DFT results

When a parallel bilayer of H-MoTe2 sliding from AbA BcB to AbA CaC stacking (at -4% biaxial strain, sites lettered from the bottom, anions in capitals) is calculated with optB86b-vdW (remark: not checked against measurements; sensitive to the choice of valence shells), the shear DW energy (FK model) is 0.968 eV/nm, the tensile-type domain boundary energy (Frenkel-Kontorova) is 1.529 eV/nm and the FK-model width of a tensile domain boundary is 6.42 nm.
We ran PBEsol on wurtzite Al0.67Sc0.33N with B on 16.7% of the cation sites ((0001) film at -3% biaxial strain, one quasi-random Al24Sc16B8N48 cell, single domain) (remark: the same calculation in r2SCAN+rVV10 missed its lab check) and found that its effective thin-film piezoelectric coefficient d33,f (substrate-clamped, along the surface normal) is 6.05 pm/V.